First-principles data

Calculations on the O atom (of those within 4 Å) whose 1s level changes most at an O vacancy holding two H (charge 0) in amorphous InGaZnO₄ with HSE06 on r2SCAN geometries (remark: such values missed their lab check; a learned potential made the glass; some sites aren't minima in HSE06; some sites include a lasting rearrangement of the glass) yield a mean absolute ¹⁷O NQCC (C_Q) of 15 oxygen sites of 4.12 MHz, a lower end of the range of ¹⁷O C_Q magnitudes across 15 sites of 1.79 MHz, a ¹⁷O C_Q magnitude (max of 15 sites) of 5.36 MHz and a variability (1 SD) in the magnitude of the ¹⁷O QCC (C_Q) across 15 sites of 1.12 MHz.